First-principles data

Ge5PbSi2 (No. 25); GFN1-xTB (tight binding); density of states within about 0.4 eV of the Fermi level 0.161 states/eV per atom
Cu2LaY (No. 225); PET-OMat-S (machine-learned potential); formation energy -0.18 eV/atom
Mg5O6Zn (No. 187), 8 GPa; DFT (PBEsol); lowest optical phonon at the zone centre (negative if imaginary) 117.8 cm⁻¹; mean lattice thermal conductivity at 300 K 36.60 W/(m K); lattice thermal conductivity across the c axis at 300 K 34.19 W/(m K); lattice thermal conductivity along the c axis at 300 K 41.42 W/(m K); mean lattice thermal conductivity at 300 K with a single isotope of each element 38.49 W/(m K)
Ge2In4STe (No. 82); SOGGA; highest zone-centre vibration of the computed cell 242.8 cm⁻¹